With OFR2, we obtain for tetragonal AsLaNiRhSn (P4/nmm, no. 129) a density of states within about 0.2 eV of the Fermi energy of 0.613 states/eV per atom.
Calculations on the (11-20) surface of MnIr3 (P-6m2) (8.0 Å film) with r2SCAN yield a density of states within about 0.2 eV of the Fermi energy of 0.981 states/eV per atom, a spin polarisation near the Fermi level of 4.28 % and a largest on-site spin moment of 3.870 μ_B.
With PBEsol, we obtain for the (001) surface plane of monoclinic Ag₃Au₂Zn₆ (C2/m, no. 12) (10.0 Å thick film) (remark: doubtful) a density of states within about 0.2 eV of the Fermi energy of 0.305 states/eV per atom.
Calculations on the (110) surface plane of tetragonal Al₃Pt₂Rh (P4/mmm, no. 123) (8.2 Å thick film) with r²SCAN+SOC yield a density of states within about 0.2 eV of the Fermi energy of 0.374 states/eV per atom.
With HISS, we obtain for the (0001) surface plane of rhombohedral Pd₃Te₂ (R32, no. 155) (7.9 Å thick film) a density of states within about 0.2 eV of the Fermi energy of 0.576 states/eV per atom.
Calculations on the (10-10) surface of Ni5Si (P-62m) (3.7 Å film) with PBEsol yield a density of states within about 0.2 eV of the Fermi energy of 1.233 states/eV per atom, a spin polarisation near the Fermi level of -57.97 % and a largest on-site spin moment of 0.465 μ_B.
Calculations on the (110) surface plane of cubic AlCuGe (F4̄3m, no. 216) (10.1 Å thick film) with PBEsol yield a density of states within about 0.2 eV of the Fermi energy of 0.370 states/eV per atom.
Calculations on the (100) surface plane of tetragonal AgCaSr (I4mm, no. 107) (7.6 Å thick film) with LDA (remark: doubtful: the cells may differ in a second way, such as a distortion that only some of them made, so their differences needn't come from the stated change) yield a density of states within about 0.2 eV of the Fermi energy of 0.676 states/eV per atom.
With SOGGA, we obtain for the (010) surface plane of monoclinic Ag₂GeSr₂ (C2/c, no. 15) (11.9 Å thick film) a density of states within about 0.2 eV of the Fermi energy of 0.453 states/eV per atom.
With BEEF-vdW, we obtain for monoclinic Ga₅Mg (C2/m, no. 12) a density of states within about 0.2 eV of the Fermi energy of 0.351 states/eV per atom.
With PBEsol, we obtain for the (11-20) surface of SrCaNi3 (P3m1) (8.0 Å film) a density of states within about 0.2 eV of the Fermi energy of 1.165 states/eV per atom.
With LDA, we obtain for the (110) surface plane of tetragonal RhRuTiZn (P4mm, no. 99) (8.6 Å thick film) a density of states within about 0.2 eV of the Fermi energy of 0.647 states/eV per atom.